[r²SCAN] HgGeBiSb (space group I212121), 1 + 1 superlattice: mean interatomic distance between bismuth and its 4 nearest neighbouring atoms = 2.834 Å